DFT results

DFT (LDA) predicts that Cl replacing F (Cl_{F}) in LiOsF₆ in R3̄ (16.7% Cl doping) has a net spin moment of the cell of 3 μB and a largest spin moment on one atom of 1.952 μB.

DFT-PBEsol gives Cr substituting for Y in M-YTaO4 in C2/c (1 in 4) a net spin moment of the cell of 3 μB and a largest spin moment on one atom of 2.785 μB.